Simulation summary

| Compound | Symmetry | System | Method | Remark | Surface energy [J/m²] |
|---|---|---|---|---|---|
| orthorhombic PtSi | Pnma | (001) surface, 12.0 Å film | DFT-PBEsol | doubtful: it includes the strain energy of another functional's geometry | 1.7 |
| InSe | Pnnm | (010) surface, 22.2 Å film | SCAN | doubtful: it includes the strain energy of another functional's geometry | 0.8 |